{"compound": "otherwise hydrogen-terminated Si(110) surface", "system": "band of the Ge-H stretch of GeH bonded to Ge and two Si (one mode per cell) at the reacting site after the step SiH4(g) → SiH3* + H* (at two bonded surface atoms (bare Ge and bare Ge)), lateral cell size 1.3 nm²", "method": "rev-vdW-DF2", "remark": "the product may have lower forms", "harmonic frequency [1/cm]": 1967}
{"compound": "amorphous SiO₂ with a surface OH density of 4.1 nm⁻²", "system": "band of the N-C stretch of CH2 bonded to C and N (mixed with the N-C stretch of CH3 bonded to N; skeletal bend at Hf bonded to two N and two O; 2 modes per cell) at the reacting site after the step O-H* + O-Hf(NEtMe)3* → (O)2Hf(NEtMe)2* + HNEtMe (earlier: Hf(NEtMe)4 binds at O-H and loses NEtMe as HNEtMe), lateral cell size 1.5 nm²", "method": "rev-vdW-DF2", "remark": "such values missed their lab check in r2SCAN+rVV10; one small patch, and a learned potential made the glass; the product may have lower forms", "intensity-weighted mean harmonic frequency [1/cm]": 1140}
{"compound": "hydroxylated m-HfO₂(1̄11) (2.3 terminal OH and 2.3 μ-OH per nm²)", "system": "band of the C-N stretch of NH bonded to C and Hf (mixed with the bend of CH bonded to two C; one mode per cell) at the reacting site after the step OH* + aniline → NHPh* + H2O, lateral cell size 1.3 nm²", "method": "GGA-PBEsol", "remark": "such values missed their lab check in r2SCAN+rVV10; the product may have lower forms", "harmonic frequency [1/cm]": 1263}
{"compound": "β-Si₃N₄", "space_group": "P6₃/m", "system": "oxygen interstitial defect next to an oxygen interstitial defect, charge 0, C1 symmetry, local vibrational mode: the 2nd highest of 2 found about its light atoms, in a phonon gap", "method": "PBEsol at r2SCAN's lattice", "remark": "its lab check passed, but had no case like this; further local modes may be missing; may lie within the host's longitudinal optical band", "harmonic vibrational frequency [1/cm]": 771}
{"compound": "OH/H-terminated AlN(101̄0) (one OH on each surface Al, one H on each surface N)", "system": "band of the torsion of OH bonded to Al (6 modes per cell), lateral cell size 0.9 nm²", "method": "r2SCAN+rVV10", "remark": "less sure, as it couples to atoms that were held", "intensity-weighted mean harmonic frequency [1/cm]": 512, "harmonic band position after H → D exchange [1/cm]": 375}
{"compound": "gaseous GaI2⁻", "system": "singlet, anion of: gallium diiodide", "method": "ωB97X-D3(BJ)", "harmonic wavenumber of normal mode 1 of 3 in order of increasing frequency [1/cm]": 54, "harmonic wavenumber of normal mode 2 of 3 in order of increasing frequency [1/cm]": 163, "harmonic wavenumber of normal mode 3 of 3 in order of increasing frequency [1/cm]": 178}
{"compound": "gaseous RhHCl2⁻", "system": "doublet, anion of: dichlorohydridorhodium", "method": "ωB97X-D3(BJ)", "harmonic wavenumber of normal mode 1 of 6 in order of increasing frequency [1/cm]": 83, "harmonic wavenumber of normal mode 2 of 6 in order of increasing frequency [1/cm]": 121, "harmonic wavenumber of normal mode 3 of 6 in order of increasing frequency [1/cm]": 293, "harmonic wavenumber of normal mode 4 of 6 in order of increasing frequency [1/cm]": 338, "harmonic wavenumber of normal mode 5 of 6 in order of increasing frequency [1/cm]": 585, "harmonic wavenumber of normal mode 6 of 6 in order of increasing frequency [1/cm]": 2280}
{"compound": "wurtzite GaN", "system": "hydrogen interstitial defect next to a sulfur-for-nitrogen substitution, charge 0, Cs symmetry, local vibrational mode: the highest of 3, mainly a stretch of Ga-H", "method": "RPBE at r2SCAN's lattice", "harmonic vibrational frequency [1/cm]": 1810}
{"compound": "2H-WSe₂", "space_group": "P6₃/mmc", "system": "hydrogen interstitial defect next to a nitrogen-for-selenium substitution, 2H polytype, at the measured lattice, charge 0, C3v symmetry, local vibrational mode: the highest of 5, mainly a stretch of N-H", "method": "RPBE", "harmonic vibrational frequency [1/cm]": 3425}
{"compound": "gaseous ReCl2⁺", "system": "quintet, cation of: rhenium dichloride", "method": "ωB97X-D3(BJ)", "harmonic wavenumber of normal mode 1 of 3 in order of increasing frequency [1/cm]": 93, "harmonic wavenumber of normal mode 2 of 3 in order of increasing frequency [1/cm]": 475, "harmonic wavenumber of normal mode 3 of 3 in order of increasing frequency [1/cm]": 484}
{"compound": "gaseous P4⁺", "system": "doublet, cation of: tetraphosphorus", "method": "ωB97X-D3(BJ)", "harmonic wavenumber of normal mode 1 of 6 in order of increasing frequency [1/cm]": 280, "harmonic wavenumber of normal mode 2 of 6 in order of increasing frequency [1/cm]": 338, "harmonic wavenumber of normal mode 3 of 6 in order of increasing frequency [1/cm]": 370, "harmonic wavenumber of normal mode 4 of 6 in order of increasing frequency [1/cm]": 544, "harmonic wavenumber of normal mode 5 of 6 in order of increasing frequency [1/cm]": 545, "harmonic wavenumber of normal mode 6 of 6 in order of increasing frequency [1/cm]": 659}
{"compound": "rutile TiO2", "space_group": "P42/mnm", "system": "interstitial H next to interstitial H, charge +2, C1 symmetry, local vibrational mode: the 4th highest of 4, a bend or wag of H across its bond to O", "method": "r²SCAN", "remark": "the perfect host has unstable modes in r2SCAN", "harmonic vibrational frequency [1/cm]": 1067, "harmonic frequency ω with an O atom 0.98 Å away from the defect's H labeled as ¹⁸O instead of ¹⁶O [1/cm]": 1066}
{"compound": "hydrogen-terminated germanium (111) with one hydrogen atom on every surface atom", "system": "band of the bend of GeH bonded to three Ge (2 modes per cell) at the reacting site before the step Ge-H* + HfCl4 → Ge-HfCl3* + HCl, lateral cell size 1.2 nm²", "method": "r2SCAN+rVV10", "intensity-weighted mean harmonic frequency [1/cm]": 562, "harmonic band position after H → D exchange [1/cm]": 401}
{"compound": "Si0.5Ge0.5(100)-(2×1), with one H on each dimer atom", "system": "band of the Si-H stretch of SiH bonded to three Ge (one mode per cell) at the reacting site before the step Si-H* + HfCl4 → Si-HfCl3* + HCl, 1.2 nm² cell", "method": "GGA-PBEsol", "remark": "one random arrangement of the alloy", "harmonic frequency [1/cm]": 2095}
{"compound": "hydroxylated β-Ga₂O₃(010) (5.8 terminal OH/nm², 5.8 bridging OH/nm²)", "system": "band of the bend of OH bonded to two Ga (mixed with the bend of OH bonded to Ga; the 5th highest in wavenumber of 6 such; 5 modes per cell), lateral cell size 1.4 nm²", "method": "GGA-PBEsol", "remark": "such values missed their lab check in r2SCAN+rVV10", "intensity-weighted mean harmonic frequency [1/cm]": 957}
{"compound": "H-covered 4H-SiC(0001)", "system": "band of the Si-H stretch of SiH bonded to three C (one mode per cell) at the reacting site before the step SiH3(g) + H* → SiH4(g) (at a surface Si atom), lateral cell size 1.0 nm²", "method": "rev-vdW-DF2", "harmonic frequency [1/cm]": 2103}
{"compound": "2H-MoS₂", "space_group": "P6₃/mmc", "system": "tantalum-for-molybdenum substitution next to a nitrogen-for-sulfur substitution, 2H polytype, at the measured lattice, charge 0, Cs symmetry, local vibrational mode: the 3rd highest of 4", "method": "RPBE", "harmonic vibrational frequency [1/cm]": 526}
{"compound": "monoclinic ZrO₂", "space_group": "P2₁/c", "system": "hydrogen interstitial defect next to a calcium-for-zirconium substitution, charge -1, C1 symmetry, local vibrational mode: the 2nd highest of 2, a bend or wag of H across its bond to O", "method": "r²SCAN", "harmonic vibrational frequency [1/cm]": 1210, "harmonic frequency with the defect's H replaced by D [1/cm]": 872}
{"compound": "rhombohedral LaAlO₃", "system": "nitrogen-for-oxygen substitution next to a magnesium-for-aluminum substitution, charge +3, C1 symmetry, local vibrational mode: the highest of 2 found about its light atoms, mainly a stretch of O-N", "method": "RPBE at r2SCAN's lattice", "remark": "its lab check passed, but had no case like this; the defect has a further local mode, which wasn't calculated", "harmonic vibrational frequency [1/cm]": 1054}
{"compound": "hydrogen-terminated diamond (111) surface with one H on each surface C", "system": "band of the antisymmetric C-H stretch of CH3 bonded to Si (6 modes per cell) at the reacting site after the step C-H* + SiMe3(NMe2) → C-SiMe3* + HNMe2, lateral cell size 0.9 nm²", "method": "rev-vdW-DF2", "remark": "the product may have lower forms", "intensity-weighted mean harmonic frequency [1/cm]": 2999}
{"compound": "hydroxylated α-Al₂O₃(0001) (15.3 bridging OH/nm²)", "system": "band of the antisymmetric deformation of CH3 bonded to Si (6 modes per cell) at the reacting site after the step O-H* + SiMe3Cl → O-SiMe3* + HCl, lateral cell size 1.4 nm²", "method": "GGA-PBEsol", "remark": "such values missed their lab check in r2SCAN+rVV10; the product may have lower forms", "intensity-weighted mean harmonic frequency [1/cm]": 1403}
{"compound": "gaseous P(O)H⁻", "system": "doublet, anion of: hydridooxophosphorus", "method": "ωB97X-D3(BJ)", "harmonic wavenumber of normal mode 1 of 3 in order of increasing frequency [1/cm]": 949, "harmonic wavenumber of normal mode 2 of 3 in order of increasing frequency [1/cm]": 1051, "harmonic wavenumber of normal mode 3 of 3 in order of increasing frequency [1/cm]": 2001}
{"compound": "bare Mo(110)", "system": "band of the skeletal bend at S bonded to C and three Mo (mixed with the Mo-S stretch of S bonded to C and three Mo; skeletal bend at Mo bonded to 10 Mo and S; one mode per cell) at the reacting site after the step EtSH → SEt* + H* (EtSH dissociates at a bond to H), 1.1 nm² cell", "method": "r2SCAN+rVV10", "remark": "such values missed their lab check in r2SCAN+rVV10; the product may have lower forms", "harmonic frequency [1/cm]": 393, "harmonic band position after H → D exchange [1/cm]": 367}
{"compound": "gaseous GeHCl2⁻", "system": "singlet, anion of: dichlorogermyl radical", "method": "ωB97X-D3(BJ)", "harmonic wavenumber of normal mode 1 of 6 in order of increasing frequency [1/cm]": 125, "harmonic wavenumber of normal mode 2 of 6 in order of increasing frequency [1/cm]": 294, "harmonic wavenumber of normal mode 3 of 6 in order of increasing frequency [1/cm]": 320, "harmonic wavenumber of normal mode 4 of 6 in order of increasing frequency [1/cm]": 683, "harmonic wavenumber of normal mode 5 of 6 in order of increasing frequency [1/cm]": 691, "harmonic wavenumber of normal mode 6 of 6 in order of increasing frequency [1/cm]": 1840}